{"formula": "BaPuO3", "sg": "Pnma", "case": "(001) surface, ending in 2 O over O", "xc": "r²SCAN", "tensile surface stress averaged over directions [N/m]": 0.7}
{"formula": "Ni2VAl", "sg": "Fm-3m", "case": "(110) surface, ending in Ni2VAl over Ni2VAl", "xc": "r²SCAN", "tensile surface stress averaged over directions [N/m]": 2.9}
{"formula": "tetragonal Mo5B2P (101)", "sg": "I4/mcm", "case": "terminated by a half-occupied layer of P, with Mo beneath", "xc": "r²SCAN", "tensile surface stress averaged over directions [N/m]": 2.5}
{"formula": "orthorhombic diiron boride (Fe2B)", "sg": "Fddd", "case": "(010) slab, Fe-terminated, with Fe2B2 beneath", "xc": "r²SCAN", "tensile surface stress averaged over directions [N/m]": 2.6}
{"formula": "rock-salt sodium bromide (100)", "case": "NaBr-terminated, with NaBr beneath", "xc": "r2SCAN+rVV10", "tensile surface stress averaged over directions [N/m]": 0.4}
{"formula": "tetragonal Sc4O5 (scandium oxide)", "sg": "I4/m", "case": "(110) slab, terminated by a half-occupied layer of O, with Sc and O beneath", "xc": "r²SCAN", "tensile surface stress averaged over directions [N/m]": 1.2}
{"formula": "monoclinic Ni2VSn intermetallic", "sg": "C2/m", "case": "(10-1) slab, terminated by a half-occupied layer of Ni, with VSn beneath", "xc": "r²SCAN", "tensile surface stress averaged over directions [N/m]": 0.5}
{"formula": "rhombohedral HfTi6Sn4 intermetallic", "sg": "R-3m", "case": "(0001) slab, Sn-terminated, with 3 Ti beneath", "xc": "r²SCAN", "tensile surface stress averaged over directions [N/m]": 3.0}
{"formula": "CsMnHP3O10", "sg": "C2", "case": "(100) surface, ending in half a plane of O over P, O, half a plane of O and O", "xc": "r2SCAN+U", "tensile surface stress averaged over directions [N/m]": 0.7}
{"formula": "TiTe4", "sg": "P4/mcc", "case": "(110) surface, ending in Te over Te and Ti", "xc": "r2SCAN+rVV10", "tensile surface stress averaged over directions [N/m]": -0.1}
{"formula": "Ba2TiIrO6", "sg": "Fm-3m", "case": "(111) surface, ending in half a plane of Ir over BaO3", "xc": "r²SCAN", "tensile surface stress averaged over directions [N/m]": -2.3}
{"formula": "Sr2HfGeO6", "sg": "P4/mmm", "case": "(110) surface, ending in half a plane of O over Sr2HfGeO2", "xc": "r²SCAN", "tensile surface stress averaged over directions [N/m]": 0.2}
{"formula": "MoFe2 Laves phase", "sg": "P63/mmc", "case": "(0001) surface, ending in half a plane of Fe over Mo", "xc": "r²SCAN", "tensile surface stress averaged over directions [N/m]": 0.1}
{"formula": "Heusler Cu2ZrIn (111)", "case": "terminated by a half-occupied layer of In, with Cu beneath", "xc": "r²SCAN", "tensile surface stress averaged over directions [N/m]": 1.8}
{"formula": "Sc4Ir3Zn", "sg": "R-3m", "case": "(0001) surface, ending in half a plane of Zn over Sc", "xc": "r²SCAN", "tensile surface stress averaged over directions [N/m]": 2.2}
{"formula": "orthorhombic Zn2GeAs4 (001)", "sg": "Pnma", "case": "terminated by 2 As, with 2 Zn beneath", "xc": "r²SCAN", "tensile surface stress averaged over directions [N/m]": 0.5}